First-principles data

- Si substituting for one Ti atom 0.4 Å below the Si/Ti-terminated TiSi(210) surface, b < c < a setting: rev-vdW-DF2 vertical position of Si above the clean surface's outermost atoms -0.58 Å, Si off-centering distance 0.51 Å, nearest Si–Si distance for the Si atom 2.40 Å, nearest-neighbor Si–Ti distance 2.75 Å, net Bader charge of Si -0.21 e, max. host atom displacement 0.23 Å